Computed values

When rutile TiO2 with 2 Al for Ti and 1 O vacancy in 16 formula units (lowest arrangement found, (101) film clamped to the lattice of SnO2, space group P1, the ideal rutile cell's axes) is calculated with GGA-PBEsol (remark: the same calculation in r2SCAN+rVV10 missed its lab check; the rutile cell can't hold a distortion that may lower it; for one orientation of the dopants; the cell is polar, so this may be a frozen ferroelectric's response; r2SCAN+rVV10 missed a lab check of how strain shifts anatase's soft mode; undoped rutile TiO2 comes out much too soft), the soft-mode wavenumber along a is 70 1/cm, the soft-mode frequency (E ∥ b) is 70 1/cm, the soft phonon frequency for polarization along c is 106 1/cm, the soft-mode fraction of the ionic dielectric constant along a is 0.36, the soft-mode share of the b-axis lattice permittivity is 0.27 and the soft-mode dielectric strength normalised to the sum over all polar phonons (E ∥ c) is 0.14.
When the gas-phase reaction ScCl2(NEt2) → ScCl2 + NEt2 is calculated with r2SCAN-D4//PBE0-D3(BJ) (remark: not checked against measurements), the bond-breaking enthalpy at 298 K is 357.7 kJ mol⁻¹.
When the surface reaction CH3CO_ads → CH3C_ads + O_ads on single-crystal Co(0001) is calculated with optB88-vdW//rev-vdW-DF2 (remark: not checked against measurements), the reaction energy E_rxn, non-interacting separate adsorbates is -0.76 eV.
When vacant N site near the junction of Si2N2O with the (001) surface of Si (at a depth of 1.7 Å in amorphous Si2N2O from interface 2, 3-fold coordinated by Si) is calculated with HISS (remark: one site in one model; a nearby site is lower; a lower state of another sort isn't counted; the same calculation in HSE06 missed its lab check), the defect effective U parameter centered on charge state 0 is 0.51 eV.
We ran RPBE//rev-vdW-DF2 on NH2 on C2H5-precovered Ru(10-15) (5.9 C2H5/nm²) (surface cell area 1.35 nm²) (remark: the same calculation in rev-vdW-DF2 missed its lab check on clean surfaces; the layer has a lower arrangement that the search missed; the search may have missed a lower arrangement of the layer) and found that its formation energy referenced to gas-phase NH3 and H2 is 0.15 eV and its shift in adsorption energy vs. the clean surface (positive if weaker) is 0.98 eV.
When the reaction SiH3(SH)(g) + e⁻ → SiH3(g) + SH⁻(g) is calculated with CCSD(T)//ωB97X-D3(BJ) (remark: not checked against measurements), the 0 K thermochemical threshold energy is 1.44 eV.
When the magnesium–nitrogen complex (MgHf–NO) in monoclinic HfO2 (charge +2, spin 1/2, on the O site with 3 Hf at a mean 2.08 Å, about C1 symmetry, nucleus: Hf with 7 O at 2.04 to 2.25 Å, 3.06 Å from the atom with the most spin) is calculated with r2SCAN on HSE06 geometries (remark: the isotropic part lacks core polarization), the Hf-177 isotropic HFCC is 26.9 MHz and the ¹⁷⁷Hf anisotropic hyperfine parameter b (A∥ = a + 2b) is 3.13 MHz.
When an isolated pair of neutral Rb and W atoms (lowest electronic state found, relative to the separate atoms) is calculated with scalar-relativistic PBE0 (remark: not checked against measurements; lacks spin-orbit coupling, which matters here), the pair interaction energy at an interatomic distance of 1.1 Å is 146.5 eV, the pair interaction energy at an interatomic distance of 1.2 Å is 96.14 eV, the pair interaction energy at an interatomic distance of 1.3 Å is 63.80 eV, the pair interaction energy at an interatomic distance of 1.4 Å is 42.66 eV, the pair interaction energy at an interatomic distance of 1.5 Å is 28.76 eV and the pair interaction energy at an interatomic distance of 1.6 Å is 19.32 eV.
We ran HSE06 + one-dimensional multiphonon theory on Te on O's site in monoclinic ZrO2 (P21/c) (on the O site with 4 Zr neighbours at a mean 2.21 Å, net spin 1 μB at charge +3 and 0 μB at charge +2, in a metastable form at charge +2) (remark: it has rearranged away from the named sites; one charge is never the lowest (negative U); from an extrapolated curve; other routes probably dominate; such values missed their lab check badly, and real capture can be far faster) and found that its direct nonradiative multiphonon electron capture cross section at T = 300 K, initial charge state +3 is 4.5e-19 cm², its direct nonradiative multiphonon electron capture cross section at T = 150 K, initial charge state +3 is 7.5e-20 cm², its direct nonradiative multiphonon electron capture cross section at T = 450 K, initial charge state +3 is 2.7e-18 cm², its electron capture coefficient C_n at 300 K by direct multiphonon capture, initial charge state +3 is 3e-12 cm³/s and its apparent activation energy for thermally activated electron capture, from σ_n(T) near 300 K, capture at charge +3 is 0.10 eV.
We ran rev-vdW-DF2 on CH2C* → CHC* + H* on Al/Sc-terminated Al3Sc(111) (remark: not checked against measurements) and found that its reaction energy E_rxn, non-interacting separate adsorbates is 0.20 eV.
When the TaF2 + F⁺ + 2e⁻ channel in the electron ionization of gas-phase TaF3 is calculated with ωB97M-V//ωB97X-D3(BJ) (remark: not checked against measurements; a ground state's spin is unsure), the 0 K thermochemical threshold energy is 24.13 eV.
We ran B2GP-PLYP-D3(BJ)//ωB97X-D3(BJ) on the formation of the TiBr⁺/Cl⁻ ion pair in electron collisions with free TiClBr molecules (remark: not checked against measurements) and found that its 0 K thermochemical threshold energy is 8.48 eV.
When a Ga atom (bonded to 4 O; 3.18 Å from the defect) at an O vacancy holding one H (charge +1; as H on metal; the missing O was bonded to 1 Ga and 2 Zn; nearest metals Ga at 1.9 Å, Zn at 2.0 Å, Zn at 2.3 Å, In at 3.0 Å and Ga at 3.4 Å) in amorphous oxide with a metal composition of In:Ga:Zn = 5:1:3 is calculated with HSE06 on r2SCAN geometries (remark: such values missed their lab check; a learned potential made the glass), the ⁷¹Ga C_Q is -12.7 MHz.
We ran TASK on r2SCAN geometries on cubic In2O3 (Ia-3) doped with 1.9×10²¹ cm⁻³ Sc (6.25% of the In sites) (charge-neutral periodic doping, site bonded to 6 oxygen atoms, cell fixed to the undoped r2SCAN lattice, dopant site symmetry 2, no spin-orbit interaction) (remark: not checked against measurements; another form is close in energy, and other methods may prefer it) and found that its number of itinerant carriers in the host bands per dopant is 0.00.
When reacted acetylacetone (enol) (split into C5H7O2 (on N and Si) and H (on N)) on clean β-Si3N4(0001) surface (θ = 0.67 nm⁻²) is calculated with r2SCAN on r2SCAN+rVV10 geometries (remark: the surface is metastable, as it has a lower form; other products may be lower), the vacuum level (VL) shift due to the adsorbate, referenced to the adsorbate-free surface is -0.44 eV.
When C on Si's site next to interstitial Cu in alpha-quartz SiO2 (P3221) (in its lowest form at each charge) is calculated with HSE (remark: not checked against measurements), the lowest diagonal component of the elastic dipole tensor in its principal axes, for charge state +1 and a Fermi level at the valence band edge (positive if it swells the crystal) is -9.5 eV, the intermediate principal value of the force dipole tensor (elastic dipole, positive for dilation of the crystal) in the +1 charge state, E_F at the valence band top is -6.7 eV and the highest principal component of the elastic dipole tensor, P_max (charge state +1, Fermi level at the valence band maximum, positive for expansion of the host) is -1.7 eV.